DFT results

| Formula | Case | Theory | Remark | Result |
|---|---|---|---|---|
| aqueous oxidation of the Si-B bond of Si(OH)3-BH3⁻ (a cluster model of boron-doped silicon) by HO2⁻ | 3 extra explicit waters, c(etchant) = 1 mol/L, oxidation in one step | LC-ωPBE-D3(BJ)/SMD//B3LYP-D4 | this method missed its lab check; continuum solvation is poor at so high a charge | Gibbs free energy barrier at 25 °C (largest rise from the reactants or any preceding minimum) 107.8 kJ/mol; log10(k_Eyring/s⁻¹) per bond at 25 °C with 1 mol/L etchant -6.1 |
| the aqueous cleavage of the Zn-S bond of Zn(OH)(H2O)2-SH (a cluster model of ZnS) by H3PO4 | 3 further explicit waters, etchant at 1 mol/L, a second alternative to the lowest path found, a path on which the metal first binds the new group | ωB97M-V/C-PCM//B3LYP-D4 | this method missed its lab check; the metal has fewer neighbors than in many solids, so may react far more easily than its film; the metal may hold too few waters; ωB97M-V's barriers on metals are below measured ones | Gibbs free energy barrier at 25 °C (largest rise from the reactants or any preceding minimum) 74.0 kJ/mol |